WGeSi (No. 129), neutral point defect O_i, 24-atom supercell by DFT-PBEsol → largest shift of a host atom 0.215 Å